DFT results

Formula  Symmetry  System  Method  Remark  Formation energy [eV/atom]
CsVI3  P6_3/mmc, No. 194  ferromagnetic configuration  DFT (r2SCAN)  -  -1.40
P3Sb  Pm  -  PET-OMat-S (machine-learned potential)  doubtful: it relaxed to a cell whose proportions differ from the given one's by over 8%  0.11
LaLuAl2O6  P4/mmm, No. 123  -  SevenNet-l3i5 (machine-learned potential)  -  -3.22
NaLiTaNbO6  C2  -  optB88-vdW  -  -2.88
Ru2B3C  Pmn2_1, No. 31  -  r²SCAN+rVV10  doubtful: it includes the strain energy of another functional's geometry  0.01
Lu4RuAuAg2  R-3m, No. 166  -  PET-OMAD-S (machine-learned potential)  -  -0.53
ordered GaSe0.5S0.5  P-6m2, No. 187  -  PET-OMAD-S+D3(BJ) (machine-learned potential)  -  -0.62
L12 Au3Li  -  -  DFT-PBEsol  -  -0.36
Ga3AlN3As  P3m1, No. 156  -  PET-OMAD-S (machine-learned potential)  -  -0.46
AgInCuSn  Pm, No. 6  -  vdW-DF-cx  doubtful: it includes the strain energy of another functional's geometry  0.02
ordered W0.5Mo0.5O3  I4/mmm, No. 139  -  LAK  doubtful: it includes the strain energy of another functional's geometry  -2.20
Cs4CdPb3Br12  Im-3m, No. 229  -  DFT (LDA)  doubtful: it includes the strain energy of another functional's geometry  -1.49